Calculations on the sodium strontium lanthanum telluride NaSr$_2$LaTe$_4$ (Pm) with HSE06 hybrid DFT yield a calculated min. direct gap of 1.38 eV.